## aqueous [Hg(C6H5N3)(OH)(H2O)2]⁺, distorted seesaw, singlet, ligand bound by 1 ring N, protonated at ring N; ligand, in any protonation state: benzotriazole
ωB97M-V/SMD//B3LYP-D4 with no outer waters results
IAO-derived charge on the mercury atom: 1.37 e
intrinsic atomic orbital charge on the benzotriazole ligand: 0.26 e
mean IAO partial charge on the H₂O ligands: 0.01 e
IAO fragment charge of the hydroxido ligand: -0.64 e
maximum hydrogen IAO charge: 0.421 e